1. CsRb2ScP2O8 (P-3m1): DFT (PBEsol) static dielectric constant 10.9
2. Ba2LaZrO6 (C2/m), at 4 GPa: DFT (PBEsol) mean density of states in a window of roughly ±0.2 eV centred on EF 0.868 states/eV per atom
3. Al6P2As3Sb (Pmm2): PET-OMAD-S+D3(BJ) (machine-learned potential) min. optical phonon freq. at Γ (imag. as negative) 55.11 cm⁻¹, lattice thermal conductivity (κxx + κyy + κzz)/3 at 300 K 19.91 W/mK, Tr(κL)/3 at 300 K with zero isotopic mass variance 20.02 W/mK
4. Rb3ClBr2 (P-3m1): MS2 (remark: doubtful: it includes the strain energy of another functional's geometry) formation energy per atom -1.99 eV atom⁻¹